Computed values

## Y₃IrO₆ [R3̄]
r2SCAN+rVV10 results
net magnetic moment: 0.0 μB/atom

## Ta₃Au₂C₂ (0001) surface [R3̄m]
r2SCAN results
remark: on (0001), next to Au
barrier to splitting gaseous H2O in r2SCAN: 1.13 eV
barrier to splitting adsorbed H2O in r2SCAN: 1.43 eV
transition-state energy for splitting H2O in r2SCAN: 1.13 eV
energy of H2O's fragments side by side in r2SCAN: 0.55 eV

## TaBr₃Cl [C2/m]
HSE06 results
volume: 35 Å³/atom

## KAlPaN3 [Cmcm]
r2SCAN results
formation energy: -1.3 eV/atom

## Tm₂Ge₂O₇ [P4₁2₁2]
r2SCAN results
bulk modulus: 159 GPa

## Mg5Bi2Te2 [P-4m2]
r2SCAN+rVV10 results
shear modulus: 15 GPa
Young's modulus: 40 GPa

## Lu₅Se₆S₂ (111) surface [P4₃32]
r2SCAN results
surface energy: 0.6 J/m2

## AgIn3Se5 [P1]
r2SCAN+rVV10 results
volume: 28 Å³/atom